First-principles data

DFT (r2SCAN) gives ScMo2 (space group Fd-3m) a R(450 nm) of 61 %, a R(550 nm) of 68 %, a R(633 nm) of 66 % and a R(650 nm) of 66 %.
DFT (r2SCAN) gives Li2CaZrS4 (space group P2/m) a m_h at 2° to the (100) plane normal of 0.61 m_e, a hole effective mass along [010] of 1.2 m_e and a hole mass 2° off the c-axis of 1.9 m_e.
r2SCAN+rVV10 gives C2H5Li2NO6S (space group Pna2_1) a C 2p orbital occupancy per atom of 2.3, an occupied C 2p band center relative to the valence band maximum of -4.98 eV, an O 2p orbital occupancy per atom of 4.9, an occupied O 2p band center relative to the valence band maximum of -2.66 eV, a N 2p orbital occupancy per atom of 3.8 and an occupied N 2p band center relative to the valence band maximum of -6.96 eV.
r2SCAN+U gives RbCr(CO3)2 (space group R-3) an electron DOS effective mass of 7.2 m_e, an effective DOS N_c (T = 300 K) of 4.9e+20 cm⁻³, a ΔE to next CB (same spin) of 0.35 eV, an energy separation to the opposite-spin conduction band minimum of 0.71 eV, an effective mass of a hole (m*_h) of 6.4 m_e and a m*_DOS,h of 14 m_e.
DFT (r2SCAN) predicts that Sr2Al3Ge4 (space group Cmce) has an abs. cross section per particle volume (small sphere in water, 400–700 nm) of 11 μm²/μm³ and an abs. cross section per particle volume (small sphere in water, 700–1350 nm) of 3.9 μm²/μm³.
r2SCAN+rVV10 gives BH3Se (space group Pmc2_1) a principal EFG component V_zz at the B site of -2.31 ×10²¹ V/m², a η_Q(B) of 0.66, an unsigned quadrupole coupling constant (QCC) of B of 2.27 MHz, a highest zero-field quadrupole resonance frequency of the B nuclei of 1.22 MHz, a principal EFG component V_zz at the Se site of -27.5 ×10²¹ V/m² and a η_Q(Se) of 0.89.
DFT (r2SCAN) predicts that Co2GaAl (space group P4/mmm) has a ⟨V_Bader⟩(Co) of 14.6 Å³, a ⟨V_Bader⟩(Ga) of 11.7 Å³ and a ⟨V_Bader⟩(Al) of 5.1 Å³.
DFT (r2SCAN) gives NdSm2Tb5 (space group Pbam) a DOS at the Fermi level of 1.27 per eV per atom.
r2SCAN+U gives Rb2LiTiF6 (space group Immm) a magnetic moment of 0.1 μB/atom.
DFT (r2SCAN) gives Sc7Mg5 (space group Cm) a PDOS(E_F) of scandium 3d orbitals per eV per atom of Sc of 0.91.
DFT (r2SCAN) gives Fe2Pd2Au (space group C2/m) an average volume per atom of 15 Å³/atom.
r2SCAN+U predicts that Y2NiRhO6 (space group P2_1/c) has an on-site magnetic moment m_Ni of 1.62 Bohr magnetons and an on-site magnetic moment m_Rh of -0.43 Bohr magnetons.
DFT (r2SCAN) predicts that MoRhSi (space group Pnma) has a magnetic moment of 0.0 μB/atom.
DFT (r2SCAN) predicts that Li5Cu(PO4)2 (space group Pm) has an energy above the convex hull of 29 meV/atom, a cohesive energy of 4.93 eV per atom and a mass density of 3.04 g/cm^3.
DFT (r2SCAN) predicts that YGaPo2 (space group R-3m) has a r2SCAN band gap without spin-orbit coupling of 0.16 eV.
r2SCAN + spin-orbit coupling gives NaLiTa2Se4 (space group P-3m1) a magnitude of the valence-band spin splitting of 0.00 meV, an α (VB spin splitting) of 0.00 eV Å, a conduction-band spin splitting Δ_c of 0.00 meV and a CB spin-splitting coefficient α of 0.00 eV Å.